r2SCAN predicts that a Ga atom (neighbours O at 1.88, 1.89, 1.90 and 2.04 Å; nearest metal Zn at 3.01 Å; 1.94 Å from the defect) at an O vacancy (charge +1; the missing O was bonded to 1 In, 2 Ga and 1 Zn; nearest metals Ga at 1.8 Å, Ga at 1.9 Å, In at 2.7 Å, Zn at 2.9 Å and Zn at 3.7 Å) in low-density a-InGaZnO4 model with ρ = 5.24 g·cm⁻³ (remark: a learned potential made the glass; this form is never the stable one in HSE06) has a net s spin on the atom (in its PAW sphere) of 0.011 electrons, a net p spin on the atom (in its PAW sphere) of 0.021 electrons and a net d spin on the atom (in its PAW sphere) of 0.010 electrons.
HSE06 on r2SCAN geometries gives an In atom (neighbours O at 2.07, 2.09, 2.11, 2.15 and 2.34 Å; nearest metal Ga at 3.10 Å; 6.45 Å from the defect) at an O vacancy holding one H (charge 0; as H on metal; the missing O was bonded to 1 In and 2 Ga; nearest metals Ga at 1.9 Å, Ga at 1.9 Å, Zn at 3.0 Å, Ga at 3.1 Å and Ga at 3.2 Å) in non-crystalline In–Ga–Zn oxide with [In]:[Ga]:[Zn] = 1:2:1 (remark: a learned potential made the glass; this form is never the stable one in HSE06) a net s spin on the atom (in its PAW sphere) of 0.008 electrons, a net p spin on the atom (in its PAW sphere) of 0.008 electrons and a net d spin on the atom (in its PAW sphere) of 0.007 electrons.
HSE06 on r2SCAN geometries predicts that a Ga atom (neighbours O at 1.86, 1.88, 1.89 and 1.90 Å; nearest metal Ga at 2.95 Å; 4.06 Å from the defect) at an O vacancy (charge +1; the missing O was bonded to 3 Ga; nearest metals Ga at 1.9 Å, Ga at 2.1 Å, Ga at 2.2 Å, Zn at 2.9 Å and Ga at 3.0 Å) in non-crystalline Ga-Zn oxide of metal composition Ga:Zn = 5:1 (remark: a learned potential made the glass; it may ionize in a larger cell; this form is never the stable one in HSE06) has a net s spin on the atom (in its PAW sphere) of 0.007 electrons, a net p spin on the atom (in its PAW sphere) of 0.004 electrons and a net d spin on the atom (in its PAW sphere) of 0.001 electrons.
r2SCAN predicts that an H atom (neighbours Zn at 1.77 Å (which has 4 O); nearest O at 2.46 and 2.54 Å) with the most spin in its sphere at interstitial H (charge 0; as H on metal; nearest metals Zn at 1.8 Å, Ga at 2.4 Å, Ga at 2.6 Å, Ga at 3.1 Å and Ga at 3.3 Å) in non-crystalline In–Ga–Zn oxide with [In]:[Ga]:[Zn] = 1:3:2 (remark: a learned potential made the glass; this form is never the stable one in HSE06) has a net s spin on the atom (in its PAW sphere) of 0.282 electrons.
r2SCAN gives an In atom (neighbours O at 2.05, 2.07, 2.11 and 2.20 Å; H at 2.07 Å; nearest metal Zn at 3.05 Å; 2.07 Å from the defect) at interstitial H (charge 0; as H on metal; nearest metals Zn at 1.7 Å, In at 2.1 Å, In at 2.4 Å, In at 3.0 Å and In at 3.3 Å) in non-crystalline In-Zn oxide of metal composition In:Zn = 1:1 (remark: a learned potential made the glass; the structure isn't a minimum in HSE06; this form is never the stable one in HSE06) a net s spin on the atom (in its PAW sphere) of -0.005 electrons, a net p spin on the atom (in its PAW sphere) of 0.001 electrons and a net d spin on the atom (in its PAW sphere) of 0.010 electrons.
LAK on r2SCAN geometries gives a Zn atom (neighbours O at 1.96, 1.99, 2.00, 2.08 and 2.19 Å; nearest metal Ga at 2.79 Å; 4.41 Å from the defect) at interstitial H (charge 0; as H on metal; nearest metals Zn at 1.7 Å, Zn at 1.8 Å, Zn at 2.1 Å, Ga at 3.3 Å and Ga at 3.5 Å) in amorphous Ga-Zn oxide (Ga:Zn = 2:1) (remark: a learned potential made the glass; this form is never the stable one in HSE06) a net s spin on the atom (in its PAW sphere) of -0.005 electrons, a net p spin on the atom (in its PAW sphere) of -0.005 electrons and a net d spin on the atom (in its PAW sphere) of 0.051 electrons.
r2SCAN gives an O atom (neighbours Ga at 1.88 Å (which has 4 O), In at 2.11 Å (6 O), In at 2.12 Å (6 O); 2.48 Å from the defect) at an O vacancy (charge +1; the missing O was bonded to 1 In, 2 Ga and 1 Zn; nearest metals Ga at 1.8 Å, Ga at 1.9 Å, In at 2.2 Å, Zn at 2.2 Å and In at 3.7 Å) in amorphous In-Ga-Zn oxide (In:Ga:Zn = 2:1:1) (remark: a learned potential made the glass; this form is never the stable one in HSE06) a net s spin on the atom (in its PAW sphere) of 0.007 electrons and a net p spin on the atom (in its PAW sphere) of 0.061 electrons.
r2SCAN gives an O atom (neighbours Ga at 1.80 Å (which has 3 O), Ga at 1.88 Å (5 O), Zn at 2.05 Å (4 O); 1.83 Å from the defect) at an O vacancy (charge +1; the missing O was bonded to 1 In, 1 Ga and 1 Zn; nearest metals Zn at 2.1 Å, In at 2.4 Å, Ga at 2.4 Å, Ga at 2.6 Å and Zn at 3.2 Å) in non-crystalline In–Ga–Zn oxide with [In]:[Ga]:[Zn] = 3:2:1 (remark: a learned potential made the glass; this form is never the stable one in HSE06) a net s spin on the atom (in its PAW sphere) of 0.005 electrons and a net p spin on the atom (in its PAW sphere) of 0.063 electrons.
r2SCAN gives an O atom (neighbours Ga at 1.93 Å (which has 3 O), Zn at 1.97 Å (4 O), Ga at 2.05 Å (5 O), In at 2.25 Å (5 O); 2.41 Å from the defect) at an O vacancy holding one H (charge 0; as H on metal; the missing O was bonded to 1 In and 2 Ga; nearest metals Ga at 1.8 Å, Ga at 1.9 Å, In at 2.2 Å, Ga at 3.5 Å and Ga at 3.8 Å) in non-crystalline In–Ga–Zn oxide with [In]:[Ga]:[Zn] = 2:3:1 (remark: a learned potential made the glass; this form is never the stable one in HSE06) a net s spin on the atom (in its PAW sphere) of 0.005 electrons and a net p spin on the atom (in its PAW sphere) of 0.037 electrons.
r2SCAN predicts that an O atom (neighbours In at 2.04 Å (which has 3 O), In at 2.10 Å (5 O), In at 2.27 Å (5 O); 3.08 Å from the defect) at an O vacancy (charge +1; the missing O was bonded to 4 In; nearest metals In at 1.9 Å, In at 2.2 Å, In at 2.2 Å, In at 2.7 Å and In at 4.0 Å) in amorphous In2O3 (remark: a learned potential made the glass; it may ionize in a larger cell; this form is never the stable one in HSE06) has a net s spin on the atom (in its PAW sphere) of 0.004 electrons and a net p spin on the atom (in its PAW sphere) of 0.050 electrons.
LAK on r2SCAN geometries gives a Zn atom (neighbours O at 1.94, 2.01, 2.02 and 2.15 Å; nearest metal In at 3.02 Å; 2.1 Å from the defect) at an O vacancy (charge +1; the missing O was bonded to 1 In, 2 Ga and 1 Zn; nearest metals In at 1.8 Å, Ga at 2.1 Å, Zn at 2.1 Å, Ga at 2.2 Å and In at 3.8 Å) in amorphous In-Ga-Zn oxide (In:Ga:Zn = 3:1:2) (remark: a learned potential made the glass; it may ionize in a larger cell; this form is never the stable one in HSE06) a net s spin on the atom (in its PAW sphere) of 0.002 electrons, a net p spin on the atom (in its PAW sphere) of 0.001 electrons and a net d spin on the atom (in its PAW sphere) of 0.004 electrons.
LAK on r2SCAN geometries predicts that an In atom (neighbours O at 2.11, 2.15, 2.21, 2.23, 2.24 and 2.26 Å; nearest metal Ga at 2.96 Å; 4.46 Å from the defect) at an O vacancy holding two H (charge +1; as H2; the missing O was bonded to 4 Ga; nearest metals Ga at 1.9 Å, Ga at 2.2 Å, Ga at 2.3 Å, Ga at 2.3 Å and Ga at 3.3 Å) in non-crystalline In-Ga oxide of metal composition In:Ga = 1:2 (remark: a learned potential made the glass; this form is never the stable one in HSE06) has a net s spin on the atom (in its PAW sphere) of 0.001 electrons, a net p spin on the atom (in its PAW sphere) of 0.001 electrons and a net d spin on the atom (in its PAW sphere) of 0.001 electrons.